Calculated properties

Tm$_{6}$Cu$_{16}$Al$_{7}$ (Fm-3m, no. 225), dilute Si solute by r2SCAN (remark: it replaces Al; with a chemical potential of -0.89 eV for the replaced atom) → solution energy relative to the elemental solute -1.15 eV
eta-AuSn$_{4}$ (Ccce, no. 68), dilute Ir solute by r2SCAN (remark: it replaces Au; with a chemical potential of -0.29 eV for the replaced atom) → solution energy relative to the elemental solute -1.25 eV
Heusler ScPd$_{2}$Ga, dilute Sn solute by r2SCAN (remark: it replaces Ga; with a chemical potential of -0.79 eV for the replaced atom) → solution energy relative to the elemental solute -0.75 eV
CrNiSi (Pnma, no. 62), dilute Hf solute by r2SCAN (remark: it replaces Cr; with a chemical potential of -0.33 eV for the replaced atom) → solution energy relative to the elemental solute -1.31 eV